Computed values

## Ba2IrZnN in P4/mmm, +1% uniaxial strain along [110]
HSE results
mean density of states in a window of roughly ±0.2 eV centred on EF: 0.425 states/eV per atom
E_strain: 0.272 meV atom⁻¹
uniaxial stress (tension positive): 0.361 GPa